- Ge2ZrSiN4 (I-4): PBE DOS near E_F (about ±0.2 eV) 0.154 states/eV per atom
- MnFePtNi (Pmmm), (010)-plane biaxial strain: +0.8%: WC DOS near E_F (about ±0.2 eV) 1.114 states/eV per atom, average v_F 2.870 10⁵ m/s, spin polarization near the Fermi level -37.06 %, maximum spin magnetic moment on a single atom 3.260 μB
- CdSn3O4 (Pmm2), pressurized to 4.5 GPa: r2SCAN+D3(BJ) (remark: doubtful) DOS near E_F (about ±0.2 eV) 0.085 states/eV per atom
- L10 NiFe, +2% uniaxial deformation along [001]: PBEsol DOS near E_F (about ±0.2 eV) 0.630 states/eV per atom, average v_F 4.500 10⁵ m/s, spin polarization near the Fermi level -31.18 %, maximum spin magnetic moment on a single atom 2.540 μB, strain energy 2.750 meV/atom, uniaxial normal stress (compression negative) 4.107 GPa [measured: unstrained Fe0.5Ni0.5 (alloy, Fm-3m): ordered moment = 2.54 μB (single crystal, for Fe, 300 K, disordered, neutron scattering)]
- Sc2CuSiN4 (P-6m2): LAK DOS near E_F (about ±0.2 eV) 0.477 states/eV per atom
- ZnNiPCl (I-4m2), at 6 GPa: r2SCAN DOS near E_F (about ±0.2 eV) 0.507 states/eV per atom
- TiZrC2 (R-3m): PBE DOS near E_F (about ±0.2 eV) 0.155 states/eV per atom, average v_F 5.491 10⁵ m/s, isotropically averaged Drude plasma energy 3.389 eV, ab-plane unscreened plasma frequency 3.304 eV, intraband plasma energy for polarisation parallel to the c axis 3.552 eV, bulk resistivity × MFP, directional mean 26.61 10⁻¹⁶ Ω m²
- HfMoN2 (P-6m2), -1% uniaxial strain along [1-100]: PBE DOS near E_F (about ±0.2 eV) 0.274 states/eV per atom, average v_F 2.419 10⁵ m/s, strain energy 1.459 meV/atom, uniaxial normal stress (compression negative) -4.433 GPa